With DFT-r2SCAN, we obtain for orthorhombic CuLa2Sn6 (Amm2) (+1% biaxial strain in the (001) plane) a N(E) within ~0.2 eV of E_F of 0.267 states/eV per atom, an energy difference ΔE with respect to the unstrained lattice of 1.930 meV/atom and an average in-plane normal stress (+ tensile, − compressive) of 1.207 GPa. With MACE-MPA-0 (machine-learned potential), we obtain for trigonal HfMn4W (P-3m1) an elastic stiffness c44 of 62.31 GPa, a Poisson's ratio (Voigt–Reuss–Hill average) of 0.348, an aggregate compressional wave velocity V_P of 4.912 km/s, a transverse acoustic velocity v_T in polycrystalline form of 2.369 km/s and an elastic-constant Debye temperature T_D of 335.1 K. With DFT-PBEsol, we obtain for hexagonal CNaO5Pu (P63/mmc) (+1.2% biaxial strain in the (11-20) plane) an out-of-plane strain normal to (11-20) of -0.550 %. Calculations on orthorhombic B2BaIn2O7 (Cmcm) with DFT-PBEsol yield a volume per atom of 14.0 Å3/atom. With DFT-r2SCAN, we obtain for tetragonal Ag8Zr (I4/mmm) (remark: without LO-TO splitting) a maximum zone-center phonon frequency (no LO-TO splitting) of 170 cm⁻¹. Calculations on orthorhombic GdO4W (Cmmm) with MACE-MPA-0 (machine-learned potential) yield a bulk modulus K of 158 GPa. With DFT-PBEsol, we obtain for tetragonal BiCd2Rb2Sb (P4mm) an elastic stiffness c44 of 7.78 GPa, a Poisson's ratio (Voigt–Reuss–Hill average) of 0.276, an aggregate compressional wave velocity V_P of 2.463 km/s, a transverse acoustic velocity v_T in polycrystalline form of 1.370 km/s and an elastic-constant Debye temperature T_D of 140.0 K. With PET-OMAD-S (machine-learned potential), we obtain for AgCuHgSiSe4 (I-4) an enthalpy of formation of -0.25 eV per atom. Calculations on rhombohedral Al3Cd2Rh (R-3m) (at 10 GPa) with DFT-r2SCAN yield a volume per atom of 15.7 Å3/atom. Calculations on hexagonal C2InSiTi4 (P-6m2) with DFT-r2SCAN yield a bulk modulus K of 153 GPa. With PET-OMat-S (machine-learned potential), we obtain for trigonal C4SiTa2V (P3m1) a lowest optical phonon frequency at Γ (imaginary shown as negative) of 48.77 cm⁻¹. Calculations on monoclinic C6H2Cl2O4 (P21/c) (+2% biaxial strain in the (001) plane, other dimensions held) with r2SCAN+D3(BJ) yield a reciprocal of the direction-averaged inverse hole effective mass of 3.220 m_e, an energy difference ΔE with respect to the unstrained lattice of 1.286 meV/atom and an average in-plane normal stress (+ tensile, − compressive) of 0.774 GPa. Calculations on tetragonal CoCuGa2Sr (P4/mmm) with MACE-MPA-0 (machine-learned potential) yield a lowest optical phonon frequency at Γ (imaginary shown as negative) of -32.01 cm⁻¹. With v2-sregTM, we obtain for monoclinic CdO7Si2Sn (C2) an average electron effective mass of 0.37 m_e. Calculations on tetragonal InNPb (P4/nmm) with DFT (LDA) yield a N(E) within ~0.2 eV of E_F of 0.402 states/eV per atom. Calculations on Ni5AgIn9 (P31m) (+2% biaxial strain in the (0001) plane) with DFT-PBEsol yield a theoretical VBM–CBM gap of 0.00 eV.